Calculated properties

Crystal & Symmetry & Functional & ρλ product along the least favorable axis [×10⁻¹⁶ Ω m²] \\
\hline
Cu4 Pd3 Pt1 & P4/mmm, tetragonal & r²SCAN & 13.1 \\